Computed values

1. Au4Sr8Ba (C2/m, no. 12): r²SCAN nearest-neighbour bond length d(Sr–Au) 3.11 angstrom, nearest-neighbour bond length d(Ba–Sr) 4.52 angstrom
2. C2H8NO6P (P2_1/c, no. 14): r2SCAN+rVV10 nearest-neighbour bond length d(H–O) 1.01 angstrom, nearest-neighbour bond length d(H–N) 1.03 angstrom, nearest-neighbour bond length d(C–H) 1.09 angstrom, nearest-neighbour bond length d(C–O) 1.22 angstrom, nearest-neighbour bond length d(P–O) 1.51 angstrom
3. Ac2MnIrO8 (P-1): r2SCAN+U nearest-neighbour bond length d(Ir–O) 1.85 angstrom, nearest-neighbour bond length d(Mn–O) 1.91 angstrom, nearest-neighbour bond length d(Ac–O) 2.46 angstrom
4. CuAg3Cl8 (C2/m, no. 12): r2SCAN+rVV10 nearest-neighbour bond length d(Cu–Cl) 2.28 angstrom, nearest-neighbour bond length d(Ag–Cl) 2.45 angstrom
5. AuCu2Ni (I-4m2, no. 119): r²SCAN Cu–Cu nearest-neighbor distance 2.61 angstrom, nearest-neighbour bond length d(Ni–Au) 2.61 angstrom, nearest-neighbour bond length d(Ni–Cu) 2.61 angstrom
6. FeCoRuSi (F-43m): r²SCAN nearest-neighbour bond length d(Co–Si) 2.49 angstrom, nearest-neighbour bond length d(Fe–Co) 2.49 angstrom, nearest-neighbour bond length d(Fe–Ru) 2.49 angstrom
7. La10MgGa9O30 (P-1): r²SCAN nearest-neighbour bond length d(Ga–O) 1.92 angstrom, nearest-neighbour bond length d(Mg–O) 2.03 angstrom, nearest-neighbour bond length d(La–O) 2.41 angstrom
8. C7H12AgN5S3 (P-1, no. 2): r2SCAN+rVV10 nearest-neighbour bond length d(N–H) 1.01 angstrom, nearest-neighbour bond length d(C–H) 1.09 angstrom, nearest-neighbour bond length d(C–N) 1.17 angstrom, nearest-neighbour bond length d(C–S) 1.65 angstrom, nearest-neighbour bond length d(Ag–S) 2.48 angstrom
9. Ni2Ca3Si2 (Pbcm, no. 57): r²SCAN nearest-neighbour bond length d(Ni–Si) 2.38 angstrom, nearest-neighbour bond length d(Ca–Ni) 2.85 angstrom, nearest-neighbour bond length d(Ca–Si) 2.87 angstrom
10. CuIrCa3 (Pmmn, no. 59): r²SCAN nearest-neighbour bond length d(Ir–Cu) 2.44 angstrom, nearest-neighbour bond length d(Ca–Ir) 2.92 angstrom
11. CaY3Sb4 (P2/c): r2SCAN+rVV10 nearest-neighbour bond length d(Y–Sb) 3.06 angstrom, nearest-neighbour bond length d(Ca–Sb) 3.15 angstrom
12. LaRu2Ga2 (I4/mmm): r²SCAN Ru–Ru nearest-neighbor distance 2.35 angstrom, nearest-neighbour bond length d(Ru–Ga) 2.56 angstrom, nearest-neighbour bond length d(La–Ru) 3.28 angstrom
13. Zn6Ni5Co (Cmmm, no. 65): r²SCAN nearest-neighbour bond length d(Ni–Zn) 2.47 angstrom, nearest-neighbour bond length d(Co–Zn) 2.48 angstrom
14. Mn3Fe2CrP6O24 (P1, no. 1): r2SCAN+U nearest-neighbour bond length d(P–O) 1.48 angstrom, nearest-neighbour bond length d(Mn–O) 1.84 angstrom, nearest-neighbour bond length d(Cr–O) 1.91 angstrom, nearest-neighbour bond length d(Fe–O) 1.94 angstrom
15. Au2KF7 (C2/c, no. 15): r²SCAN nearest-neighbour bond length d(Au–F) 1.91 angstrom, nearest-neighbour bond length d(K–F) 2.67 angstrom
16. IrZrSr2O6 (P2_1/c, no. 14): r²SCAN nearest-neighbour bond length d(Ir–O) 2.00 angstrom, nearest-neighbour bond length d(Zr–O) 2.07 angstrom, nearest-neighbour bond length d(Sr–O) 2.58 angstrom